Computed values

monoclinic Rb4Sb2S5 (space group Cm)
functional: r2SCAN+rVV10
VBM-referenced center of mass of the occupied S 3p partial DOS: -1.55 eV

La3BeVS7 (space group P63)
functional: r²SCAN
VBM-referenced center of mass of the occupied S 3p partial DOS: -2.43 eV

tetragonal Rb2EuMgSb2 (space group P-4m2)
functional: r2SCAN+rVV10
VBM-referenced center of mass of the occupied Sb 5s partial DOS: -9.03 eV
number of 5p electrons per antimony atom in filled states: 4.3
VBM-referenced center of mass of the occupied Sb 5p partial DOS: -2.10 eV

orthorhombic HgGeSe (space group Pmn2_1)
functional: r2SCAN+rVV10
VBM-referenced center of mass of the occupied Se 4p partial DOS: -3.36 eV

orthorhombic Rb2TlGeBr5 (space group Cmc2_1)
functional: r2SCAN+rVV10
VBM-referenced center of mass of the occupied Ge 4s partial DOS: -6.68 eV
number of 4p electrons per germanium atom in filled states: 1.7
number of 4p electrons per bromine atom in filled states: 5.5
VBM-referenced center of mass of the occupied Br 4p partial DOS: -2.37 eV

monoclinic K2TeCl6
functional: r2SCAN+rVV10
VBM-referenced center of mass of the occupied Cl 3p partial DOS: -2.08 eV

rhombohedral Ba14Sn3As12 (space group R3)
functional: r2SCAN+rVV10
VBM-referenced center of mass of the occupied As 4s partial DOS: -9.35 eV
number of 4p electrons per arsenic atom in filled states: 4.7
VBM-referenced center of mass of the occupied As 4p partial DOS: -1.18 eV

trigonal RbAgAl2Br8 (space group P-3)
functional: r2SCAN+rVV10
VBM-referenced center of mass of the occupied Br 4p partial DOS: -2.04 eV

monoclinic Cs2CaCe2Se6 (space group C2/m)
functional: r2SCAN+rVV10
VBM-referenced center of mass of the occupied Se 4p partial DOS: -1.01 eV

orthorhombic AmIBr (space group Pnma)
functional: r2SCAN+rVV10
VBM-referenced center of mass of the occupied Br 4p partial DOS: -4.63 eV

monoclinic ThTe2At2 (space group C2/m)
functional: r2SCAN+rVV10
VBM-referenced center of mass of the occupied Te 5p partial DOS: -1.97 eV
number of 6p electrons per astatine atom in filled states: 5.1
VBM-referenced center of mass of the occupied At 6p partial DOS: -2.01 eV

FeGa2S4 (space group I-4)
functional: r²SCAN
VBM-referenced center of mass of the occupied S 3p partial DOS: -3.58 eV

monoclinic K3Tl2Br5 (space group C2/m)
functional: r2SCAN+rVV10
VBM-referenced center of mass of the occupied Br 4p partial DOS: -1.14 eV

orthorhombic Tl2CuSnBr5 (space group Cmc2_1)
functional: r2SCAN+rVV10
VBM-referenced center of mass of the occupied Sn 5s partial DOS: -6.01 eV
number of 5p electrons per tin atom in filled states: 1.5
number of 4p electrons per bromine atom in filled states: 5.4
VBM-referenced center of mass of the occupied Br 4p partial DOS: -3.34 eV

AuInS2 (space group Pccm)
functional: r2SCAN+rVV10
VBM-referenced center of mass of the occupied S 3p partial DOS: -3.25 eV

rhombohedral RbKAl2Br8 (space group R-3)
functional: r2SCAN+rVV10
VBM-referenced center of mass of the occupied Br 4p partial DOS: -1.16 eV

rhombohedral Cs3MnZr7Cl20 (space group R-3c)
functional: r2SCAN+rVV10
VBM-referenced center of mass of the occupied Cl 3p partial DOS: -4.42 eV

monoclinic SnVBr4 (space group P2/m)
functional: r2SCAN+U+rVV10
VBM-referenced center of mass of the occupied Br 4p partial DOS: -3.43 eV

monoclinic Cs3Ca2NpSe6 (space group C2/m)
functional: r2SCAN+rVV10
VBM-referenced center of mass of the occupied Se 4p partial DOS: -1.34 eV

monoclinic BaYMnTe4 (space group P2_1/m)
functional: r2SCAN+rVV10
VBM-referenced center of mass of the occupied Te 5s partial DOS: -10.98 eV
number of 5p electrons per tellurium atom in filled states: 4.8
VBM-referenced center of mass of the occupied Te 5p partial DOS: -2.56 eV

monoclinic FrHgSbTe3 (space group P2_1/m)
functional: r2SCAN+rVV10
VBM-referenced center of mass of the occupied Te 5s partial DOS: -10.58 eV
number of 5p electrons per tellurium atom in filled states: 4.6
VBM-referenced center of mass of the occupied Te 5p partial DOS: -1.83 eV

Na2ScPuTe4 (space group P2/m)
functional: r2SCAN+rVV10
VBM-referenced center of mass of the occupied Te 5s partial DOS: -10.67 eV
number of 5p electrons per tellurium atom in filled states: 4.7
VBM-referenced center of mass of the occupied Te 5p partial DOS: -2.26 eV

monoclinic Tl3PaGe2Te6 (space group C2/m)
functional: r2SCAN+rVV10
VBM-referenced center of mass of the occupied Te 5p partial DOS: -2.19 eV

monoclinic BaPb5Br12 (space group C2/m)
functional: r2SCAN+rVV10
VBM-referenced center of mass of the occupied Br 4p partial DOS: -1.61 eV

K2InSn2Cl7 (space group Imm2)
functional: r2SCAN+rVV10
VBM-referenced center of mass of the occupied Sn 5s partial DOS: -5.11 eV
number of 5p electrons per tin atom in filled states: 1.4
number of 3p electrons per chlorine atom in filled states: 5.5
VBM-referenced center of mass of the occupied Cl 3p partial DOS: -2.96 eV

příbramite (CuSbSe2) (space group Pnma)
functional: r2SCAN+rVV10
VBM-referenced center of mass of the occupied Se 4p partial DOS: -3.57 eV

CsBaNbSe4 (space group P21/m)
functional: r2SCAN+rVV10
VBM-referenced center of mass of the occupied Se 4p partial DOS: -1.65 eV

trigonal KMnPuCl6 (space group P-31c)
functional: r2SCAN+U
VBM-referenced center of mass of the occupied Pu 5f partial DOS: -0.55 eV
number of 3p electrons per chlorine atom in filled states: 5.5
VBM-referenced center of mass of the occupied Cl 3p partial DOS: -2.78 eV

orthorhombic LiAuThTe3 (space group Cmcm)
functional: r2SCAN+rVV10
VBM-referenced center of mass of the occupied Te 5s partial DOS: -11.10 eV
number of 5p electrons per tellurium atom in filled states: 4.5
VBM-referenced center of mass of the occupied Te 5p partial DOS: -2.53 eV

orthorhombic CsTmMnTe3 (space group Cmcm)
functional: r2SCAN+rVV10
VBM-referenced center of mass of the occupied Te 5s partial DOS: -10.40 eV
number of 5p electrons per tellurium atom in filled states: 4.8
VBM-referenced center of mass of the occupied Te 5p partial DOS: -1.85 eV

rhombohedral K3TaTeSe3 (space group R3m)
functional: r2SCAN+rVV10
VBM-referenced center of mass of the occupied Te 5p partial DOS: -1.10 eV
number of 4p electrons per selenium atom in filled states: 4.8
VBM-referenced center of mass of the occupied Se 4p partial DOS: -1.51 eV

tetragonal Cs2PaI2Cl4 (space group I4/mmm)
functional: r2SCAN+rVV10
VBM-referenced center of mass of the occupied I 5p partial DOS: -2.75 eV
number of 3p electrons per chlorine atom in filled states: 5.4
VBM-referenced center of mass of the occupied Cl 3p partial DOS: -4.16 eV